Computed values

formula & space group & case & experiment & method & remark & result \\
\hline
Mg₄B₆O₁₃ (321) & I4̄3m, No. 217 & - & - & r²SCAN & may be polar & E_surf 1.58 J/m^2 \\
AuCs₄Cl₃ & Im3̄m, No. 229 & - & - & r²SCAN & - & mass per unit volume 4.73 g/cc; energy relative to competing phases 14 meV/atom \\
RhRuTi₂ (331) & Fm3̄m, No. 225 & - & - & GGA-PBEsol & - & E_surf 2.41 J/m^2 \\
ZnGeN₂ (zinc germanium nitride) & I4̄2d, No. 122 & - & ZnGeN2 (Pna21): band gap = 3.4 eV (direct) & DD-RSH-CAM with spin-orbit coupling & - & computed Eg 3.48 eV \\
Ni₄PaAs₂ & P4₂/mnm, No. 136 & - & - & r²SCAN & - & shear modulus of elasticity 59 GPa; Young's modulus 159 GPa \\
PtBi₂Te₄ & R3̄m, No. 166 & - & - & r2SCAN+D4 & - & shear modulus of elasticity 17 GPa; Young's modulus 44 GPa \\
Zn₂CdK₂GeTe₆ & C2/c, No. 15 & - & - & r²SCAN & - & incompressibility 21 GPa \\
double perovskite MoCaSr₂O₆ & - & - & - & r²SCAN & - & E_form -2.94 eV per atom \\
MnSiF₆ (manganese hexafluorosilicate) & R3̄, No. 148 & temperature: 300 & - & Boltzmann equation in PET-OMat, on a structure that the potential relaxed and DFT didn't & - & relative weight of the Wigner coherence term in κ_lat at room temperature (BTE with an ML interatomic potential) 8.97 %; 4ph share of the total scattering rate of heat-carrying phonons at room temperature (phonon BTE with an ML potential) 24.1 %; Λ50 at room temperature (phonon BTE, MLIP) 13.5 nm; BTE-calculated a-axis lattice thermal conductivity κL at room temperature using a machine learning potential (MLP) 2.30 W/(m·K); MLIP-based phonon thermal conductivity in the b direction at room temperature from Boltzmann transport theory 2.30 W/(m·K); lattice thermal conductivity κL in the c direction at room temperature from the phonon BTE with a machine learning interatomic potential 2.95 W/(m·K) \\
SnZrBa₃O₆ & R3̄c, No. 167 & - & - & HSE06 & - & computed minimum direct energy gap 2.22 eV; bandgap calculated with spin–orbit coupling (SOC) 2.18 eV \\
ZrTlCsTe₃ & P2₁/c, No. 14 & - & - & r²SCAN & - & incompressibility 14 GPa \\
CaB4 & Pnma & - & - & r²SCAN & - & E_form -0.39 eV per atom \\
NaHf₆O₂C₃N₆F₁₅ & P6̄m2, No. 187 & - & - & r²SCAN & - & computed Eg 4.10 eV \\
HfSr₂Si₂O₈ & R3̄m, No. 166 & - & - & r2SCAN+rVV10 & - & total magnetic moment per atom 0.00 μB per atom \\
NiMg₄O₅ & C2/m, No. 12 & - & - & r2SCAN+U & - & incompressibility 175 GPa \\
NiPd3O6 & R3 & - & - & r2SCAN+U & - & mass per unit volume 7.23 g/cc; energy relative to competing phases 98 meV/atom \\
Ni₃ZnO₄ & Pm3̄m, No. 221 & - & - & r2SCAN+U & - & mass per unit volume 6.83 g/cc; energy relative to competing phases 28 meV/atom \\
Tl3ScSi2Te6 & P-31c & temperature: 600, bands: hse06, carriers: electrons, doping: 19 & - & AMSET without the carriers' screening of phonons (r2SCAN's bands fitted to HSE06's, with spin-orbit coupling) & - & μe (AMSET, 600 K) 37 cm²/Vs; electron mobility μe at 600 K along the second-highest-mobility axis (AMSET) 40 cm²/Vs; polar optical phonon (POP) fraction of intrinsic electron scattering at 600 K 99 %; inverse electron lifetime due to polar phonons in the impurity-free crystal at 600 K 134.3 per ps; AMSET carrier mobility at an n-type doping level of 10¹⁹ cm⁻³ and T = 600 K 33 cm²/Vs; n-type electrical conductivity from AMSET at a carrier density of 10¹⁹ cm⁻³ and T = 600 K 53 S/cm \\
ZnPb₃O₄ & P4̄3n, No. 218 & - & - & HSE06 with spin-orbit coupling & - & HSE06 band gap including spin–orbit coupling 0.00 eV; signed inversion gap at the HSE06 level (positive if normal, negative if inverted) -0.09 eV; HSE06 topologically non-trivial gap 0.00 eV \\
Sr2La3Nb3O14 & P21 & - & - & r²SCAN & - & total magnetic moment per atom 0.00 μB per atom \\
BiKCs₂ & P6₃/mmc, No. 194 & temperature: 600, bands: hse06, carriers: holes, doping: 19 & - & phonons at Γ and the response to a field (r2SCAN+rVV10) & - & low-frequency dielectric constant used as input to AMSET 10.3; effective polar-optical-phonon (POP) energy 9 meV \\
SrAc2Si2O8 & R-3m & - & - & r2SCAN+rVV10 & without LO-TO splitting & highest Γ-point phonon frequency 946 cm-1 \\
Sc₁₀O₆Se₉ (111̄) & C2/m, No. 12 & - & - & r2SCAN+rVV10 & - & E_surf 0.79 J/m^2 \\
PdCoNiAgO₄ & P2/m, No. 10 & - & - & r²SCAN & - & total magnetic moment per atom 0.00 μB per atom \\
AlN (aluminum nitride) & Pmn2₁, No. 31 & - & AlN (P63mc): cohesive energy = 267.8 kcal/mol, or 5.806 eV per atom; AlN (phase not stated): density = 3.26 g/cm³ (298 K, hexagonal) & r²SCAN & - & mass per unit volume 3.22 g/cc; energy relative to competing phases 27 meV/atom; cohesive energy 5.79 eV per atom \\
GaGeSe & P-3m1 & - & - & r2SCAN+D4 & - & shear modulus of elasticity 23 GPa; Young's modulus 58 GPa \\
ScRbO₂ & P6₃/mmc, No. 194 & temperature: 300 & - & Boltzmann equation in the hybrid HSE06 & - & direction-averaged lattice thermal conductivity κ_lat at room temperature from the HSE06 phonon BTE 8.50 W/(m·K); smallest eigenvalue of the HSE06 κl tensor at room temperature 6.66 W/(m·K); ratio of the largest to the smallest principal lattice thermal conductivity at room temperature calculated with the HSE06 hybrid functional 1.4; mode-averaged phonon linewidth normalized by frequency at room temperature with the HSE06 hybrid functional 2.6 %; κC/(κP + κC) at room temperature (phonon BTE, HSE06) 2.54 % \\
Pt₄Li₃Ge & I4/mmm, No. 139 & spin-orbit: if heavy & - & Ziman's formula (on r2SCAN's electron-phonon coupling, with PBEsol's spin-orbit correction) & - & (1/ρ)(dρ/dT) of the phonon-limited resistivity at room temperature in r2SCAN with any SOC correction 0.368 % per K \\
Bi₂NbHf & P4/nmm, No. 129 & - & - & r2SCAN+D4 & - & mass per unit volume 10.96 g/cc; energy relative to competing phases -13 meV/atom; Fermi-level density of states 0.32 per eV per atom \\
NaLaCo4P4 & P4/mmm & - & - & r2SCAN+DMFT at 600 K with a fixed double counting & with mostly assumed scattering & paramagnetic DMFT electronic thermal conductivity at 600 K 28.2 W/(m·K) \\
GeVO₄ & I4₁md, No. 109 & - & - & r2SCAN+U & - & phonon mean free path at 50% cumulative lattice thermal conductivity at room temperature (BTE, r2SCAN+U) 48.5 nm; four-phonon scattering fraction for heat-carrying modes at room temperature from the Boltzmann transport equation with r2SCAN+U 3.9 %; Δκ_lat/κ_lat on full isotopic enrichment of every element (r2SCAN+U, 300 K) 1.3 % \\
CuNiCaP₂ (116) & I4̄m2, No. 119 & spin-unpolarized & - & r²SCAN & - & work function Φ 3.80 eV \\